We ran r2SCAN on AsGeLa2Pt2 (space group P-6m2, #187) and found that its spectral extent of optical hyperbolicity is 0.00 eV and its average interband dielectric loss factor ε″ over the 800–2500 nm band is 29.
When Mg2SrY (space group P4/mmm, #123) is calculated with r2SCAN, the spectral extent of optical hyperbolicity is 0.00 eV and the average interband dielectric loss factor ε″ over the 800–2500 nm band is 24.
We ran r2SCAN on ThTl (space group Pbcm, #57) and found that its spectral extent of optical hyperbolicity is 0.00 eV and its average interband dielectric loss factor ε″ over the 800–2500 nm band is 45.
When NdPtGa (space group Pnma) is calculated with r2SCAN, the spectral extent of optical hyperbolicity is 0.00 eV and the average interband dielectric loss factor ε″ over the 800–2500 nm band is 47.
We ran r2SCAN on Al4NiPdY2 (space group Amm2, #38) and found that its spectral extent of optical hyperbolicity is 0.00 eV and its average interband dielectric loss factor ε″ over the 800–2500 nm band is 27.
We ran r2SCAN on Al2La8Pd (space group C2/m, #12) and found that its spectral extent of optical hyperbolicity is 0.00 eV and its average interband dielectric loss factor ε″ over the 800–2500 nm band is 51.
We ran r2SCAN on MoNbRhTi (space group P4mm, #99) and found that its spectral extent of optical hyperbolicity is 0.00 eV and its average interband dielectric loss factor ε″ over the 800–2500 nm band is 61.
When IrPt2Zn8 (space group Immm, #71) is calculated with r2SCAN, the spectral extent of optical hyperbolicity is 0.00 eV and the average interband dielectric loss factor ε″ over the 800–2500 nm band is 29.
When RhScZr (space group Cmcm, #63) is calculated with r2SCAN, the spectral extent of optical hyperbolicity is 0.00 eV and the average interband dielectric loss factor ε″ over the 800–2500 nm band is 44.
We ran r2SCAN on CaPdRuSi2 (space group I-4m2, #119) and found that its spectral extent of optical hyperbolicity is 0.00 eV and its average interband dielectric loss factor ε″ over the 800–2500 nm band is 26.
We ran r2SCAN on Eu2Pt3Si5 (space group Ibam, #72) and found that its spectral extent of optical hyperbolicity is 0.00 eV and its average interband dielectric loss factor ε″ over the 800–2500 nm band is 41.
When Ba2Au3Zn4Sn (space group P-4m2) is calculated with r2SCAN, the spectral extent of optical hyperbolicity is 0.00 eV and the average interband dielectric loss factor ε″ over the 800–2500 nm band is 37.